| formula | symmetry | system | method | remark | result |
|---|---|---|---|---|---|
| Cs2V2Br5Cl | Amm2 | - | PBEsol+DMFT | not the ground state | largest long-lived d-shell local moment in the paramagnetic state 2.967 μ_B; largest instantaneous d-shell magnetic moment 3.048 μ_B |
| AuHg2AlS4 | I-42m | keeping the AgHg2AlS4 lattice | DFT-HSE06 | - | average nearest-neighbor distance 2.384 Å; average Au-site bond length (4 nearest neighbors) 2.560 Å |
| 2H-metallic silver | - | -2% (11-20) biaxial strain | HSEsol | without LO-TO splitting | top zone-centre optical mode 192 cm⁻¹ |
| half-Heusler titanium cobalt antimonide | F-43m | uniaxially strained by -1% along [110] | PET-OMAD-S (machine-learned potential) | - | E_strained − E_unstrained 0.914 meV/atom; axial stress under uniaxial loading (tensile positive) -1.794 GPa |
| ZrCu2Si2 | I4/mmm | - | DFT-PBEsol | - | lowest ω_opt(Γ) (< 0 if imaginary) 151.9 cm⁻¹; basal-plane ρ_e-ph at room temperature 21.62 μΩ·cm; c-axis electron-phonon resistivity at room temperature 25.47 μΩ·cm; electron-phonon interaction constant lambda 0.212; electron mean free path at room temperature 13.15 nm |
| MgPb2Se3 | P-3m1 | - | DFT-HSE06 | - | calculated electronic band gap 0.86 eV |
| PdSn2 | Fm-3m | uniaxially strained by -1.5% along [001] | MS0 | - | density of states within about 0.2 eV of the Fermi energy 0.345 states/eV per atom; Fermi-surface average of v_F 9.934 10⁵ m/s; E_strained − E_unstrained 1.760 meV/atom; axial stress under uniaxial loading (tensile positive) -1.441 GPa |
| Al5As2Sb3 | I-4m2 | - | PET-OMAD-S+D3(BJ) (machine-learned potential) | without LO-TO splitting | top zone-centre optical mode 361 cm⁻¹ |